Computed values

When Cu₃VSe₃Te in R3m is calculated with TPSSh, the computed band gap is 1.4 eV. We ran HSE06 on Y4LaAl5 in P4/mmm and found that its computed band gap is 0.0 eV. We ran HSE06 on Rb₃Al₂GaBi₃H₃ in R3 (+3% uniaxial strain along [1-100]) and found that its average volume per atom is 29 Å³/atom. When lead calcium fluoride (PbCaF₄) in I4₁/amd is calculated with LDA, the harmonic average of the effective mass of holes over crystal directions is 2.646 m_e.